{"compound": "4H-carborundum", "system": "barium substitutional on carbon (BaC), on the 2b site with 4 Si neighbours at a mean 1.88 Å", "method": "DD-RSH-CAM", "nearest-neighbour Ba–Si distance, charge state +5 [Å]": 2.70, "off-center distance of the Ba dopant, charge state +5 [Å]": 0.03, "nearest-neighbour Ba–Si distance, charge state +4 [Å]": 2.69, "off-center distance of the Ba dopant, charge state +4 [Å]": 0.12, "nearest-neighbour Ba–Si distance, charge state +3 [Å]": 2.72, "off-center distance of the Ba dopant, charge state +3 [Å]": 0.05}